Compound & Space group & Case & Theory & Remark & Result \\
\hline
Ru & P6$_{3}$/mmc & uniaxial strain ⊥ (11$\bar{2}$0), zero transverse strain & r2SCAN meta-GGA & past the first instability in r2SCAN & interatomic distance for the most elongated Ru–Ru neighbor pair under 12% tensile strain 3.029 Å; interatomic distance for the most elongated Ru–Ru neighbor pair under 15% tensile strain 3.110 Å; interatomic distance for the most elongated Ru–Ru neighbor pair under 18% tensile strain 3.191 Å; interatomic distance for the most elongated Ru–Ru neighbor pair under 21% tensile strain 3.272 Å; interatomic distance for the most elongated Ru–Ru neighbor pair under 24% tensile strain 3.353 Å \\
pair of neutral Ca and Pt atoms in vacuum & - & lowest electronic state found, classical scattering, repulsive part of the potential, Pt projectile on a stationary Ca target, lab-frame energy & scalar-relativistic r2SCAN & not checked against measurements & S$_{n}$(E = 587 eV) 693 eV Å²; S$_{n}$(E = 1760 eV) 1340 eV Å²; S$_{n}$(E = 5868 eV) 2520 eV Å²; S$_{n}$(E = 17603 eV) 3990 eV Å² \\
self-trapped hole center in the peroxide configuration (q = +2) in amorphous In-Ga-Zn oxide (4:1:1 cation ratio) & - & on atoms within a few Å of an O site at the top of the valence band, originally bonded to Ga at 1.83 Å, Zn at 1.94 Å, Zn at 2.10 Å, In at 2.17 Å, Fermi level at the conduction band minimum, against the perfect film & r2SCAN meta-GGA & a learned potential made the glass; not checked against measurements, and a related check on crystals missed; one site in one model & E$_{f}$ (q = +2) 2.31 eV \\
oxygen-vacancy–nitrogen complex near the interface of an amorphous SiO$_{2}$ film on amorphous InGaZnO$_{4}$ & - & within non-crystalline InGaZnO$_{4}$, 1.2 Å from interface no. 2 & HSE06 hybrid DFT & one site in one model; includes a wider rearrangement of the stack; a lower structure may be missing; not checked against measurements & N binding energy at fixed charge state q = +2 (free-atom reference, positive = bound) 1.97 eV; binding energy of N relative to a free N atom (positive if bound), Fermi level at the VBM of amorphous InGaZnO$_{4}$ 1.97 eV; E$_{b}$(N) at E$_{F}$ = midgap of a-InGaZnO$_{4}$ (vs. free N atom, E$_{b}$ > 0 means bound) 2.03 eV \\
gas-phase dissociative ionization e⁻ + WOCl4(PMe3) → WOCl4⁺ + PMe3 + 2 e⁻ & - & - & B2GP-PLYP-D3(BJ)//ωB97X-D3(BJ) & not checked against measurements & thermochemical threshold at 0 K 11.62 eV \\
bare (001) face of TiSi$_{2}$ in the C54 structure (Strukturbericht notation) & - & reaction MoO2Br2 → MoO2* + Br* + Br* (in which further bonds part too), cell footprint 1.57 nm², gas pressure set to 10 Pa & transition-state theory on r2SCAN+rVV10 & this method missed its lab check on sticking probabilities; a lower path may exist; includes a rearrangement of the surface; its electronic state is in doubt; other bonds change too; the slab has a lower form & activation energy of the reaction from the adsorbed state, from the local Arrhenius slope at 250 °C 0.06 eV; log10 of the attempt frequency for reaction from the adsorbed state in s⁻¹ at 250 °C 13.3; base-10 logarithm of the unimolecular rate constant from the adsorbed state in s⁻¹ at 250 °C 12.8 \\
alpha-Al$_{2}$O$_{3}$ & - & point defect P$_{Al}$, defect charge of +2 & HSE06 hybrid DFT & - & phosphorus–oxygen distance for the 3 closest oxygen neighbors 1.68 Å; stretching force constant between phosphorus and each of its 3 nearest oxygen atoms 8.7 eV/Å²; P–O distance (4th to 6th nearest O atoms) 1.79 Å; P–O stretching force constant for the 4th to 6th nearest O atoms 1.3 eV/Å² \\
pristine p(2×2)-reconstructed Si(100) with buckled dimers & - & C atom (bonded to H, C and S, and to Si of the surface; one of 2 alike) of intact adsorbed thiophene, 0.85 nm⁻² coverage & PBEsol ΔSCF on r2SCAN+rVV10 geometries & not checked against measurements & core-level C 1s binding-energy shift (relative to C bonded to H, C and S in gaseous thiophene) -1.10 eV \\
gas-phase reaction MoOCl4 + Si(OOH)(OSiH3)3 → Mo(OOSi(OSiH3)3)(OH)Cl4 & - & second reactant: a molecular model of a hydroperoxide; surface modeled: silica & ωB97X-D3(BJ) & - & Mo Hirshfeld charge (first reactant) 0.82 e; bond distance d(H–O) (reactant 2, reacting bond) 0.97 Å; Mayer bond index for the H-O bond that reacts in the second reactant 0.96 \\
acetylacetone (enol) adsorbed on dried amorphous SiO2, with strained, exposed Si and 1.4 free OH per nm² & - & adsorbed as the whole molecule, 0.69 per square nanometre & r2SCAN+rVV10 & one small patch, and a learned potential made the glass; the surface is metastable, as it has a lower form; at best metastable, as a reacted form is lower in r2SCAN+rVV10 & net charge of the adsorbed species by Bader partitioning 0.00 e; VL shift upon adsorption -0.71 eV \\
the reaction 17 CuAl2(s) + Cu(acac)2(g) → 4/3 Al2O3(s) + 10/3 Al4C3(s) + 18 CuAl(s) + 7 H2(g) & - & acac: acetylacetonate & rev-vdW-DF2 & this method missed its lab check, putting depositions too far uphill & reaction energy without zero-point or thermal corrections -17.34 eV; reaction Gibbs energy at 200 °C with all gaseous species at partial pressures of 1 bar -20.57 eV; reaction Gibbs energy at 300 °C with all gaseous species at partial pressures of 1 bar -20.88 eV; reaction Gibbs energy at 400 °C with all gaseous species at partial pressures of 1 bar -21.20 eV \\
rock-salt MgO with 4 Be for Mg in 16 formula units & - & one quasi-random cell, (111) film clamped to the lattice of VN, space group P1 & HSE06 on r2SCAN+rVV10 geometries & not checked against measurements; for one orientation of the dopants & computed E$_{g}$ 6.48 eV \\
isolated Ir_ad on Cu(100) (biaxial tension, ε = 3%) & - & - & transition-state theory on r2SCAN+rVV10 & not checked against measurements & hopping rate per path in the easiest direction at 25 °C 1.5e-08 s⁻¹; hopping rate per path in the easiest direction at 100 °C 0.00018 s⁻¹; hopping rate per path in the easiest direction at 250 °C 7.9 s⁻¹; hopping rate per path in the easiest direction at 400 °C 3000 s⁻¹ \\
Cl_Cu substitution at the (112)[1$\bar{1}$0] STGB in θ-CuAl$_{2}$ & - & solute coverage 1.21 atoms/nm² & PBEsol + Landauer transport & the same calculation in r2SCAN missed its lab check on pure metals' clean boundaries; may include another fault beside the boundary; a lower structure may exist; may not be converged & ΔRA relative to the clean boundary 0.194 fΩ m²; specific resistance 0.710 fΩ m²; mean electron reflection probability 42.2 %; Landauer conductance per unit area 0.5944 ×10¹⁵ S/m² \\
InGaZnO$_{4}$ & P2/m & Hf$_{In}$-Li$_{Zn}$ complex, cation-ordered cell, minimum-energy defect configuration for every charge state & HSE06 hybrid DFT & the supercell may bias an open shell's anisotropy; not checked against measurements & CTL (+1/0) referenced to the valence band edge, cell volume changed hydrostatically by -1.5% 0.224 eV; CTL (+1/0) referenced to the valence band edge, cell volume changed hydrostatically by +1.5% 0.318 eV; ε(+1/0) − E$_{VBM}$ at -2% biaxial (001) strain 0.301 eV; ε(+1/0) − E$_{VBM}$ at +2% biaxial (001) strain 0.222 eV; defect level E(+1/0) − E$_{v}$, uniaxially stressed along [100] to -1% strain 0.276 eV; defect level E(+1/0) − E$_{v}$, uniaxially stressed along [100] to +1% strain 0.266 eV \\
gas-phase ion-pair dissociation e⁻ + CHFI$_{2}$ → CHFI⁺ + I⁻ + e⁻ & - & - & ωB97M-V//ωB97X-D3(BJ) & not checked against measurements & thermochemical threshold at 0 K 7.18 eV \\
gas-phase reaction Sb(OMe)3 → Sb(OMe)2 + OMe & - & - & a collision-limit estimate on ωB97M(2)//PBE0-D3(BJ) & not checked against measurements & upper bound on log10(k∞/s⁻¹) at 200 °C -16.8; upper bound on log10(k∞/s⁻¹) at 300 °C -10.6; upper bound on log10(k∞/s⁻¹) at 400 °C -6.3 \\
gas-phase reaction LaCp2(SH) → LaCp2 + SH & - & - & ωB97M-V//PBE0-D3(BJ) & not checked against measurements & reaction enthalpy for bond cleavage at 298 K 405.0 kJ/mol; Gibbs free energy change of the reaction at 298 K and 1 bar 369 kJ/mol; Gibbs free energy change of the reaction at 500 K and 1 bar 342 kJ/mol; Gibbs free energy change of the reaction at 700 K and 1 bar 316 kJ/mol \\
4H-SiC & - & point defect Ba$_{Si}$, Wyckoff 2a site, 4-fold coordinated by C, mean neighbour distance 1.88 Å & r2SCAN meta-GGA & this charge state isn't settled & nearest-neighbour distance d$_{NN}$ of Ba (neighbour: C), charge +2 2.40 Å; displacement of Ba from the lattice site in charge state +2 0.02 Å \\
KNbO$_{3}$ (perovskite) & - & (001) film at +2% biaxial strain, space group Amm2, pseudocubic axes a ≤ b, single domain at 0 K and fixed strain & DFT-LDA & the same calculation in r2SCAN+rVV10 missed its lab check; the cell is polar, so this may be a frozen ferroelectric's response & effective dielectric constant perpendicular to the film plane over a ±1 MV/cm field range 74.7; change in out-of-plane polarization from 0 to 1 MV/cm 6.53 μC/cm2; energy density ∫E dP on charging to 1 MV/cm along the surface normal 3.17 J/cm³ \\
amorphous multicomponent oxide with In, Ga and Zn cations in a mole ratio of 4:2:3 & - & O atom (bonded to 2 In and 2 Zn; 2.91 Å from the defect) at an O vacancy (charge 0; the missing O was bonded to 1 In, 1 Ga and 1 Zn; nearest metals Ga at 1.6 Å, Zn at 1.7 Å, In at 2.3 Å, In at 3.0 Å and Zn at 3.1 Å) & r2SCAN meta-GGA & not checked against measurements; a learned potential made the glass; with the core hole its sign may differ & initial-state O 1s core-level binding energy shift relative to the O average in the defect-free film -0.53 eV; initial-state chemical shift of the O 1s XPS binding energy from the same atom's defect-free value 0.03 eV \\
amorphous Al2SiO5 & - & reaction Al-O + H2O → Al-OH + H-O of one molecule with one Al-O bond, at one 1.92 Å bond picked for a low transition state, with the attacked Al bonded to 5 O, and the leaving O to 3 Al at angles of 124° and 127° to the bond, at the transition state & r2SCAN+rVV10 & a learned potential made the glass; a higher saddle may lie on the way & internuclear distance r between the attacked aluminum and the leaving oxygen 2.78 Å; separation between the Al under attack and the incoming molecule's O 1.81 Å; O(molecule)–H(transferred) distance 1.24 Å; leaving O–transferred H separation 1.18 Å \\
SrHfO$_{3}$ (perovskite) & - & (001)-oriented film under +2% biaxial strain, Pnma phase, pseudocubic axes with a ≤ b & DFT (PBEsol) & the same calculation in PBEsol on the r2SCAN+rVV10 structure missed its lab check & electronic dielectric constant along a 4.46; ε^∞_bb 4.46; ε^∞_cc 4.40 \\
beta-Si$_{3}$N$_{4}$ & P6$_{3}$/m & Va$_{N}$-Va$_{Si}$ complex, charge +1, spin 1, on the N site with 3 Si at a mean 1.73 Å, about C1 symmetry, nucleus: Si with 4 N at 1.71 to 1.74 Å, 3.25 Å from the atom with the most spin, mean of 2 alike & HSE06 hybrid DFT & the isotropic part lacks core polarization & ²⁹Si A-tensor principal component of least magnitude 13.8 MHz; middle principal silicon-29 HFC value by magnitude 15.7 MHz; ²⁹Si A-tensor eigenvalue of greatest magnitude 15.9 MHz \\
amorphous In-Ga-Zn oxide (In:Ga:Zn = 2:1:2) & - & O atom (bonded to 1 In, 1 Ga and 1 Zn; 2.53 Å from the defect) at an O vacancy (charge 0; the missing O was bonded to 2 Ga and 1 Zn; nearest metals Ga at 1.4 Å, Ga at 1.7 Å, Zn at 2.0 Å, Zn at 3.0 Å and In at 3.2 Å) & HSE06 on r2SCAN geometries & such values missed their lab check; a learned potential made the glass & C_Q (e²qQ/h) of ¹⁷O 5.03 MHz \\
gaseous Rh(CNMe)⁻ & - & singlet, anion of: (methyl isocyanide)rhodium & ωB97X-D3(BJ) & - & Rh partial atomic charge (Hirshfeld) -0.52 e; Hirshfeld charge on the methyl isocyanide ligand -0.48 e \\
amorphous multicomponent oxide with In, Ga and Zn cations in a mole ratio of 2:3:1 & - & O atom (bonded to 1 In, 1 Ga and 2 Zn; 3.06 Å from the defect) at an O vacancy (charge 0; the missing O was bonded to 1 In and 3 Ga; nearest metals In at 1.8 Å, Ga at 2.0 Å, Ga at 2.3 Å, Ga at 2.3 Å and Zn at 3.5 Å) & r2SCAN meta-GGA & such values missed their lab check; a learned potential made the glass & C_Q (e²qQ/h) of ¹⁷O -2.95 MHz; electric-field-gradient (EFG) asymmetry η 0.57 \\
self-trapped holes (a peroxide at charge +2) in amorphous In-Ga-Zn oxide (In:Ga:Zn = 3:2:1) & - & on atoms within a few Å of an O site at the top of the valence band, originally bonded to Zn at 1.89 Å, Zn at 1.95 Å, In at 2.00 Å & HSE06 (relaxed in HSE06) & a learned potential made the glass; not checked against measurements, and a related check on crystals missed; one site in one model; a lower form of another sort isn't counted & effective correlation energy U -0.90 eV \\
anatase (TiO$_{2}$) & - & point defect Y$_{Ti}$, charge +1, spin 1, about D2d symmetry, nucleus: Y with 6 O at 2.14 to 2.33 Å, part of the defect, 2.33 Å from the atom with the most spin & HSE06 hybrid DFT & a lower, rearranged state exists; the isotropic part lacks core polarization & ⁸⁹Y hyperfine A-tensor eigenvalue of smallest magnitude 4.75 MHz; yttrium-89 principal hyperfine coupling of intermediate magnitude 4.75 MHz; ⁸⁹Y principal hyperfine coupling constant (largest in magnitude) 5.77 MHz \\
h-BN-like AlN with 33.3% Cr substitution on the cation sublattice, layers constrained to be planar & - & unstressed, disorder represented by a single Al$_{32}$Cr$_{16}$N$_{48}$ quasirandom cell & r2SCAN meta-GGA & not checked against measurements; an electronic state is unsure & lattice parameter a 3.356 Å; lattice parameter c 4.130 Å \\
elementary step SiH$_{2}$F$_{2}$* → SiHF$_{2}$* + H* on the Ni-terminated (100) surface of δ-Ni$_{2}$Si (axes b < a < c) & - & - & optB88-vdW//rev-vdW-DF2 & not checked against measurements & reaction energy E$_{rxn}$, non-interacting separate adsorbates 0.07 eV \\
transition state in the aqueous cleavage of the W-O bond of WO2(OH)-OWO2OH (a cluster model of WO3) by water (helped by NH3) & - & 3 further explicit waters, etchant at 1 mol/L, hydrolysis; at this point: W-O breaks & B3LYP-D4/C-PCM & - & W-O bond distance (bond to the leaving group) 2.794 Å; imag. freq. (abs. value) 61 1/cm \\